Simulation summary

With DFT (r2SCAN), we obtain for an O atom (bonded to 1 In, 1 Ga and 1 Zn; 3.67 Å from the defect) at an O vacancy holding one H (charge -1; as H on metal; the missing O was bonded to 1 In, 1 Ga and 1 Zn; nearest metals In at 1.7 Å, Ga at 1.8 Å, Zn at 2.1 Å, Zn at 2.8 Å and Ga at 3.1 Å) in amorphous InGaZnO4 generated with a cooling rate of 3 K/ps (remark: such values missed their lab check; a learned potential made the glass; metals trap two of the electrons, and in HSE06 such forms are almost never as stable as charge +1) an oxygen-17 quadrupolar coupling C_Q of 4.44 MHz and an asymmetry η_Q of the quadrupole coupling tensor of 0.25.